Calculated properties

| Crystal | Space group | Method | Result |
|---|---|---|---|
| Ti2Nb3 | R-3m | SevenNet-0 (machine-learned potential) | min. optical phonon freq. at Γ (imag. as negative) 89.04 1/cm |
| hexagonal Pt$_2$Zn$_4$AlSi | P$\bar{6}$m2 | SevenNet-l3i5 (machine-learned potential) | B$_0$ 131 GPa |